| Crystal | Functional | Remark | Result |
|---|---|---|---|
| Ga0.5Si0.5O1.07N0.46 in contact with 4H-SiC | r2SCAN with hybrid band edges | a learned potential made the glass; this method failed a lab check: barrier for electrons | electron barrier height 0.745 eV |
| NiO (100) [Fm-3m]/CdSe (100) [F-43m] junction | r2SCAN+rVV10 with HSE06 band edges | - | valence band offset (film relative to the substrate) -0.46 eV; conduction band offset (film relative to the substrate) 2.78 eV |